PuH2 (space group Fm-3m), C_i (q = 0), supercell size: 24 atoms, chemical potential limit: H-rich by MACE-MPA-0 (machine-learned potential) (remark: not the ground state) => E_f 0.73 eV
Ti3Nb3Si4 (space group Amm2), V_Si (q = 0) (site 3 of 3), 30-atom cell, chemical potentials of the pure elements by PBEsol => E_f 3.64 eV